Compound & Space group & System & Method & Remark & Result \\
\hline
sodium thiophosphate (Na3PS4) & I-43m, cubic & - & PET-OMat-S+D3(BJ) (machine-learned potential) & - & E_form -1.02 eV atom⁻¹ \\
NbP & I41md & (110) surface, 5.9 Å film & r2SCAN & doubtful & work function φ 3.83 eV \\